Calculated properties

| compound | symmetry | system | method | result |
|---|---|---|---|---|
| hafnium zirconium tungsten nitride (HfZrW2N4) | P-3m1, no. 164 | SL with (m, n) = (1, 1) | SevenNet-0 (machine-learned potential) | modulus of rigidity (Hill average) 98.67 GPa; Young's modulus (Voigt–Reuss–Hill average) 272.7 GPa; single-crystal elastic constant C11 526.8 GPa; single-crystal elastic constant C12 325.7 GPa; single-crystal elastic constant C13 271.3 GPa; single-crystal elastic constant C33 682.2 GPa |
| CrMoNi6 intermetallic | Pmm2, no. 25 | SL with (m, n) = (1, 1) | MACE-MPA-0 (machine-learned potential) | modulus of rigidity (Hill average) 94.23 GPa; Young's modulus (Voigt–Reuss–Hill average) 246.5 GPa; ω_max(Γ) of the simulation cell 246.6 cm^-1; Poisson's ratio (Hill) 0.308; polycrystalline longitudinal sound velocity 6.161 km s⁻¹; transverse elastic wave velocity in the polycrystal 3.244 km s⁻¹ |